clean Mo(110), surface Mo atom (bonded to 10 Mo, and to Cl and Al of the adsorbate; 0.1 Å above the adsorbate-free surface's top heavy atom) beside intact adsorbed AlMeCl2, areal coverage of 0.89 per square nanometer by RPBE ΔSCF on r2SCAN+rVV10 geometries (remark: its lab check passed, but had no case like this; at best metastable, as a reacted form is lower) → core-level Mo 3d5/2 binding energy (from the Fermi level, calibrated to one measured line) 227.87 eV, core-level Mo 3d5/2 binding-energy shift (relative to the substrate's own line) -0.03 eV